At the r²SCAN level, nitrogen on the phosphorus sublattice at the In-core 30° Shockley partial dislocation in InP (space group F-43m) (Burgers vector 1/6⟨112⟩, line along ⟨110⟩, glide plane (111), core structure: glide set, with its core atoms paired along the line, one defect per 16.7 Å of line) shows a distance from N to its nearest atom (at the core, charge 0) of 2.19 Å, a Löwdin charge of N (at the core, charge 0) of -0.82 e, a distance of its best site from the core's centre (charge 0) of 3.3 Å and an excess Voronoi volume of its best site in the clean core (charge 0) of -0.6 %.